| Crystal | Theory | Calculated E_g [eV] | lab value |
|---|---|---|---|
| hexagonal InGaO₃ | r2SCAN | 2.17 | InGaO3 (β-Ga2O3 type, C2/m): band gap 3.3 eV (approximate) |